DFT results

MACE-MPA-0 (machine-learned potential) run on cubic LaSc3Al4O12 (Im-3m, No. 229) (remark: doubtful: the cell and its end members may not have kept one structure) finished: ΔE_mix vs. Pm-3m LaAlO3 and Pm-3m ScAlO3 = 14.20 meV per atom
DFT (r2SCAN) run on tetragonal LaScAl2O6 (P4/mmm, No. 123) finished: ΔE_mix vs. Pm-3m LaAlO3 and Pm-3m ScAlO3 = 16.86 meV per atom